Computed values

crystal; space group; theory; remark; volume dependence of the magnetic moment, ∂ln m/∂ln V; bulk modulus [GPa]
Cr3MnNb2; R-3m; r2SCAN; -; 5.84; 151
CrH2; I4/mmm; r2SCAN; -; 0.75; 100
Ca3Fe2N4; Imm2; r2SCAN; -; 0.45; 70.6
AlMn6Ta5; Immm; r2SCAN; -; 4.31; 230
CoFe7; Pmmm; r2SCAN; -; 0.57; 177
MnSiTa; Pnma; r2SCAN; -; 1.68; 209
Bi2Ca6Rh; P-62m; r2SCAN+rVV10; -; 0.40; 39.2
IrMnNi2O8; Cmmm; r2SCAN+U; -; 1.28; 168
MnFe5; Cm; r2SCAN; -; 0.43; 151
Co4PSi3Y2; P4mm; r2SCAN; -; 3.32; 154
AgNi6Y12; Im-3; r2SCAN; -; 1.89; 55.5
KO5S2Ti2Y2; P4/mmm; r2SCAN; -; 0.16; 77.8
HfCo2Ga5; I4/mmm; r2SCAN; -; 5.00; 131
CFeLa; Fmmm; r2SCAN+rVV10; -; 2.14; 63.9
CrGeV2; P4_2/mmc; r2SCAN; -; 4.99; 158
F11NiPt2; Ibam; r2SCAN+U+rVV10; -; 0.00; 57.7
CoNi3Zr4; Pmm2; r2SCAN; -; 4.05; 142
Co2Mg3Nd4; P2/m; r2SCAN; 4f moments left out; 1.08; 40.4
Fe2CoGa; F-43m; r2SCAN; -; 0.80; 171
MgRh3V2; P4/mmm; r2SCAN; -; 2.03; 173
CuP2S6; C2/c; r2SCAN; -; 6.61; 30.0
Al2FeIr; I4/mmm; r2SCAN; -; 2.52; 199
Al5Mn2Ta; I4/mmm; r2SCAN; -; 1.80; 114
MgNiCo5O12; P1; r2SCAN+U+rVV10; -; 0.75; 73.1
Ga2La5Sn; I4/mcm; r2SCAN; -; 1.23; 44.6
CrGaPd6; P4/mmm; r2SCAN; -; 0.80; 172
Eu2O10P3; Cm; r2SCAN; -; 0.01; 81.1
Dy5Mo2O12; C2; r2SCAN+U; 4f moments left out; 5.29; 167
Ti3Nb3Ge2; R32; r2SCAN; -; 2.89; 155
Sc3FeZn2; P4/mmm; r2SCAN; -; 1.42; 77.9
Ni3Pt; Imm2; r2SCAN; -; 0.85; 207
Co2Fe5; C2/m; r2SCAN; -; 0.48; 190